When BaPb₂Zr₃O₉ [Amm2] (uniaxial strain ∥ [100]: +3%, transverse dimensions constant) is calculated with PBEsol, the average nearest-neighbour interatomic distance is 2.155 Å, the shortest Pb–neighbor distance in the first coordination shell is 2.344 Å and the longest Pb–X distance (X = first-shell neighbor) is 2.344 Å.